GGA-PBEsol gives hexagonal ScPtZn [P-62m, #189] a formation energy from the elements of -0.9 eV atom⁻¹.

r²SCAN gives the (110) surface of FeRh5Ga4 [P4/mmm] (8.4 Å film) a calculated energy band gap of 0.0 eV.

r²SCAN gives the (010) face of orthorhombic SrAg2GaSn [Imm2, #44] (slab thickness = 6.7 Å) a workfunction of 3.8 eV.

SOGGA gives the (11-20) face of trigonal Ru3Ir2Ni [P3m1, #156] (slab thickness = 8.1 Å) an electronic DOS in a window of about ±0.2 eV centered on the Fermi energy of 1.472 states/eV per atom.